Calculations on GaAl4 [I4/m, #87] (spin-orbit: if heavy) with r2SCAN yield a ρ(300 K) for 8 nm × 8 nm wire (r2SCAN, SOC-corrected where applicable) of 10.0 μΩ-cm. With HSE06, we obtain for CdAlGe3Si3AsS [R3m] a computed band gap of 0.00 eV. Calculations on half-Heusler TiNiSn [F-43m] with AMSET without the carriers' screening of phonons (r²SCAN's bands fitted to HSE06's, with spin-orbit coupling) yield an n-type carrier mobility at 600 K computed with AMSET of 81 cm²/(V s), a maximum n-type power factor at 600 K (AMSET) of 74.9 μW/(cm K²), a S (AMSET, ne = 10¹⁹ cm⁻³, T = 600 K) of -435 μV K⁻¹, a maximum n-type thermoelectric figure of merit at 600 K for an assumed κL of 1.76, an AMSET electron mobility along the second-best axis at 600 K of 81 cm²/(V s) and an electron POP scattering rate at 600 K (undoped crystal) of 32.9 per ps. With r2SCAN, we obtain for the (1-10) surface of Sc4Sb4SeS11 [P1, #1] a surface energy per unit area of 0.46 J/m². Calculations on ThRu3C [Pm-3m, #221] with r²SCAN+rVV10, with independent particles yield a 365 nm k value of the film of 2.04 and a thin-film refractive index (n) at λ = 365 nm of 3.82. With r2SCAN, we obtain for Pd5SnSi [P4/mmm, #123] a mass density of 10.27 g/cc, an E_hull (compound itself excluded from the hull) of -21 meV/atom, a cohesive energy (E_coh) of 4.66 eV/atom and a total DOS at the Fermi energy of 0.15 per eV per atom. With r²SCAN+rVV10, we obtain for POF3 [P-3m1, #164] an E_f of -2.62 eV/atom. With ensemble Monte Carlo (on r²SCAN's valleys corrected by HSE06, with an input set by hand), we obtain for Mg4ZnO5 [I4/m, #87] (bands: hse06, direction: fastest, kelvin: 600, field: 100, length: 50, alpha: 0.15) (remark: with an input chosen by hand) an electron vd at 100 kV/cm, 600 K of 0.41 10⁷ cm/s, an average carrier energy for electrons at 600 K under a 100 kV/cm applied field of 0.083 eV, an average electron transit velocity for the first 50 nm traveled in a 100 kV/cm field at 600 K of 0.39 10⁷ cm/s and a MC-simulated electron mobility μn along the applied field at T = 600 K of 45 cm²/(V s). With r²SCAN+U, we obtain for InV7O18 [R32, #155] a volume of 21.3 Å3/atom. With r2SCAN, we obtain for Nb8V2Tc4O7 [P4/mmm, #123] an E_f of -1.51 eV/atom. With HSE06, we obtain for SrBi2O6 [P-31m] a computed band gap of 2.80 eV. When SrBi2O6 (P-31m) is measured, the band gap is 1.93 eV (PbSb2O6 type). With r²SCAN+U, we obtain for Cu2CdO4 [P42/mmc, #131] a computed band gap of 0.41 eV. Calculations on Li2SrTiS4 [I-42m] with r2SCAN yield a mass density of 2.67 g/cc, an E_hull (compound itself excluded from the hull) of 38 meV/atom and a cohesive energy (E_coh) of 4.42 eV/atom. With r2SCAN, we obtain for Ca4LuO(BO3)3 [Cm, #8] a net magnetic moment μ of 0.00 μB/atom. Calculations on Ni2GaO4 [Fd-3m, #227] with r2SCAN yield a maximum local magnetic moment of 1.33 μ_B, a magnetic polarization J of 0.51 T, a Fermi-level spin polarization magnitude of 100 % and an energy of the lowest non-ferromagnetic order relative to the ferromagnetic state of 8 meV per magnetic atom. Calculations on BeB2S4 [Pc, #7] with Boltzmann equation in the hybrid HSE06 yield a wave-like tunneling fraction of κL at 300 K from the Boltzmann transport equation with HSE06 of 0.26 %, a lattice thermal conductivity anisotropy ratio κ_max/κ_min at 300 K (BTE, HSE06) of 1.37, a lattice thermal conductivity along the least conductive direction at 300 K (BTE, HSE06) of 43.27 W/(m·K), an average phonon linewidth as a percentage of frequency at 300 K from a BTE calculation at the HSE06 level of 0.38 % and a κl,avg (HSE06, T = 300 K) of 50.6 W/(m·K). Calculations on OsTe3 [Pnnm, #58] with r²SCAN+rVV10 yield a mass density of 9.19 g/cc, an E_hull (compound itself excluded from the hull) of 71 meV/atom, a cohesive energy (E_coh) of 4.07 eV/atom and a total DOS at the Fermi energy of 0.38 per eV per atom. Calculations on CH2B3N3 [Pmm2, #25] (gap: HSE06) with the Bethe-Salpeter equation (on r²SCAN's bands) yield a S1 exciton binding energy (BSE) of 0.912 eV, an energy of the first bright exciton relative to the lowest singlet exciton of 0.000 meV, an energy of the first non-dark singlet exciton relative to the lowest singlet of 0.000 meV, a total oscillator strength of the lowest bright exciton of 4.30 per nm³, a f_osc (first bright exciton, optimal polarization) of 12.9 per nm³ and an E(S1) − E(T1) of 101.5 meV. With r²SCAN+rVV10, we obtain for TlHoTe2 [R-3m, #166] (remark: 4f moments left out) a net magnetic moment μ of 0.00 μB/atom. With r²SCAN+rVV10, we obtain for Ga2Al7As9 [P63cm, #185] an E_f of -0.57 eV/atom. With phonons at Γ and the response to a field (r²SCAN), we obtain for SnGeTe2 [R3m, #160] an AMSET input static dielectric constant ε0 of 23.6 and an effective polar-optical-phonon (POP) energy of 20 meV. Calculations on Hf5Te4 [I4/m, #87] with r²SCAN, from the optical spectrum yield an intraband plasma frequency of 2.71 eV. Calculations on La2NiSe2S2 [I4/mmm, #139] with r2SCAN yield a bulk modulus of 78 GPa. Calculations on SbOF [P21/c] (gap: HSE06, wavelength: 193, period: 100, width: 30, height: 150) with Meep, on r²SCAN+D4 with the gap of HSE06 yield a wire grid polarizer contrast ratio at 193 nm of 24.5 dB and a wire grid polarizer transmission (193 nm) of 33 %. With PBEsol, we obtain for Hf4CN3 [P3m1, #156] an E_f of -1.66 eV/atom. With HSE06, we obtain for CsDySb2Te5 [Pnma, #62] (remark: 4f levels left out) a computed min. direct gap of 0.92 eV. With r2SCAN, we obtain for the (211) surface of CuGe2P3 [Imm2, #44] a surface energy per unit area of 0.91 J/m². Calculations on Sr8Be2GeSi5B4O28 [P-4] with r2SCAN yield a G of 70 GPa and a tensile modulus of 178 GPa. Calculations on Bi2SnS4 [R-3m, #166] (gap: HSE06, wavelength: 365, period: 100, width: 30, height: 150) with an index that was given by hand (remark: with an index that was given by hand) yield a wire grid polarizer transmission (365 nm) of 58 %, a thin-film refractive index (n) at λ = 365 nm of 4.03 and a 365 nm k value of the film of 2.50. Calculations on Na2PbNiO4 [C2/c, #15] with r2SCAN yield a bulk modulus of 98 GPa. With r²SCAN+U, we obtain for Cu5V2O8 [P-1] a volume of 12.8 Å3/atom. Calculations on CuMg(SO4)2 [P21/c, #14] with r²SCAN+U yield an E_f of -1.79 eV/atom.